crystal & space group & system & functional & remark & result \\
\hline
BAs:Be ([Be] = 10^19 cm⁻³, growth temperature 880 °C, anion share 0.2) & - & - & VASP (PBEsol with hybrid band edges) & - & log10 of the hole concentration in cm⁻³ 19.00; E$_A$ − E$_V$ 0.0474 eV; μ − μ$_{sat}$ -0.0796 eV \\
MoS2, doped with 10^20 cm⁻³ Nb, grown at 1100 °C with anion share 0.9 & - & - & HSE06 with charged-cell correction & - & E$_A$ − E$_V$ 0.167 eV \\
layer of Ag$_3$Pd on the (111) face of silver (strain −1%, temperature 30 °C) & - & - & RPBE harmonic vibrations & - & adsorbate–substrate stretch frequency of on-top CO 402 cm-1 \\
Zr$_2$Cu$_4$As$_5$ (zirconium copper arsenide) & I4/mmm & - & r²SCAN & - & volume 16 Å³ per atom \\
ZnTe:P ([P] = 10^17.75 cm⁻³, growth temperature 1000 °C, anion share 0.5) & - & - & VASP (PBEsol with hybrid band edges) & in holes, at the solubility limit & log10 of the doping limit per cubic centimeter 19.15 \\
Cs-Sn compound CsSn$_2$ & P$\bar{3}$m1 & (0001) facet, alt. termination & GGA-PBE & - & specific surface energy 0.3 J m⁻² \\
P$_2$SSi$_6$ & Pmma & - & r²SCAN & - & enthalpy of formation -0.1 eV per atom \\
CdTe:As ([As] = 10^15.8 cm⁻³, growth temperature 700 °C, anion share 0.3) & - & - & VASP (PBEsol with hybrid band edges) & - & log10 of the hole concentration in cm⁻³ 15.88; log10 of the number of compensating elementary charges per cm³ 14.41; μ − μ$_{sat}$ -0.800 eV \\